{"formula": "BaI2", "sg": "Fm-3m", "xc": "TPSS", "B_0 [GPa]": 19}
{"formula": "ZrMoNi₆", "sg": "No. 25", "xc": "SevenNet-l3i5 (machine-learned potential)", "B_0 [GPa]": 188}
{"formula": "ZrTi2TaSi8", "sg": "C222", "xc": "PET-OMat-S (machine-learned potential)", "B_0 [GPa]": 141}
{"formula": "YInN₂", "sg": "No. 166", "xc": "DFT-PBEsol", "B_0 [GPa]": 172}
{"formula": "rock-salt TiN", "xc": "GFN1-xTB (tight binding)", "B_0 [GPa]": 236, "experimental value": "bulk modulus = 277 GPa"}
{"formula": "TiPtS2Se2", "sg": "Pm", "xc": "SevenNet-l3i5+D3(BJ) (machine-learned potential)", "B_0 [GPa]": 56}
{"formula": "Cd₄Zn₂SeS₅", "sg": "No. 156", "xc": "MACE-MPA-0+D3(BJ) (machine-learned potential)", "B_0 [GPa]": 58}
{"formula": "Pb₂F₂ClBr", "sg": "No. 99", "xc": "PET-MAD-S 1.6 (machine-learned potential)", "B_0 [GPa]": 45}
{"formula": "PdTl2Si2", "sg": "P-3m1", "xc": "PET-OMAD-S (machine-learned potential)", "B_0 [GPa]": 56}
{"formula": "LaTaO₄", "sg": "No. 15", "case": "keeping the YTaO₄ lattice", "xc": "DFT-PBE", "B_0 [GPa]": 204}
{"formula": "Zn₅S₄Te", "sg": "No. 160", "xc": "PET-OMAD-S+D3(BJ) (machine-learned potential)", "B_0 [GPa]": 72}
{"formula": "Pt₂Ni₂GeSi₃", "sg": "No. 6", "xc": "PET-OMat-S (machine-learned potential)", "B_0 [GPa]": 157}
{"formula": "Nb₃VO₈", "sg": "No. 12", "xc": "SevenNet-l3i5 (machine-learned potential)", "B_0 [GPa]": 184}
{"formula": "beta-GaN", "xc": "Stillinger-Weber (force field)", "B_0 [GPa]": 206, "experimental value": "GaN (P63mc): bulk modulus = 180 GPa"}
{"formula": "HfCoPdSi₂", "sg": "No. 67", "xc": "PET-OMat-S (machine-learned potential)", "B_0 [GPa]": 170}
{"formula": "zinc-blende AlP", "sg": "F-43m", "xc": "DFT-PBE", "B_0 [GPa]": 81, "experimental value": "bulk modulus = 95 GPa"}